First-principles data

At the LDA level, substitutional Pb on the Sn site (PbSn) in Sn2Cu in #225 (substituted fraction x = 1/16) (remark: doubtful: it includes the strain energy of another functional's geometry) shows a substitution energy E_sub of 0.29 eV.
According to r2SCAN, substitutional Ru on the Fe site (RuFe) in Fe3Mn in #194 (substituted fraction x = 1/18) (remark: doubtful: the cells may differ in a second way, such as a distortion that only some of them made, so their differences needn't come from the stated change) has a substitution energy E_sub of -0.05 eV.
According to HSE06, substitutional Ta on the Mo site (TaMo) in FeMoTi6 in #139 (substituted fraction x = 1/4) (remark: doubtful: it includes the strain energy of another functional's geometry) has a substitution energy E_sub of 1.29 eV.
At the PET-MAD-S 1.6 (machine-learned potential) level, substitutional Ge on the Al site (GeAl) in Al2Nb2Hf in #127 (substituted fraction x = 1/12) shows a substitution energy E_sub of -1.04 eV.
According to PBEsol, substitutional Fe on the Pt site (FePt) in Ga2PdPtLa in #67 (substituted fraction x = 1/6) has a substitution energy E_sub of 2.26 eV.
According to PBEsol, Sb substituting for Te (next to 3 Cd and 1 Hg) in MgCd2Hg4Te7 in Cm (1 in 21) (remark: doubtful) has a substitution energy E_sub of 1.25 eV.
At the PBEsol level, substitutional Co on the Ni site (CoNi) (4-fold site) in Ni5AuTe8 in #119 (substituted fraction x = 1/10) shows a substitution energy E_sub of 0.40 eV.
At the r2SCAN+D3(BJ)-ATM level, substitutional Hf on the La site (HfLa) in La2SrO4 in #227 (substituted fraction x = 1/8) shows a substitution energy E_sub of 0.79 eV.
At the r2SCAN level, substitutional Li on the Hg site (LiHg) in ordered Cd0.5Hg0.5Te in #152 (substituted fraction x = 1/9) shows a substitution energy E_sub of -0.67 eV.
According to r2SCAN+rVV10, substitutional Cr on the Co site (CrCo) in PtCoF6 in #148 (substituted fraction x = 1/4) has a substitution energy E_sub of -2.14 eV.
According to SOGGA11, substitutional Cd on the Zn site (CdZn) (site 1 of 5) in Zn15Ir in #187 (substituted fraction x = 1/45) (remark: doubtful: it includes the strain energy of another functional's geometry) has a substitution energy E_sub of 0.33 eV.
At the PBEsol level, substitutional Ba on the K site (BaK) (9-fold site) in Ruddlesden-Popper Ni2K3F7 (substituted fraction x = 1/6) (remark: not the ground state) shows a substitution energy E_sub of -2.18 eV.